First-principles data

compound  symmetry  method  volume per atom [Å³ per atom]
CaPrNiAlO6  No. 146  r²SCAN  10.4
HoCo2B2  No. 139  r²SCAN  11.5
Al11O15N  P1  HSE06  9.2
MgHfTe2Br2  P-3m1  r²SCAN+D4  29.8
Y8Pt8O27  No. 8  r²SCAN  12.2
TiAuAl  No. 194  r²SCAN  16.4
Ni8Pt  No. 139  r²SCAN  11.1
Sc4As2Se3  Immm  r²SCAN  22.6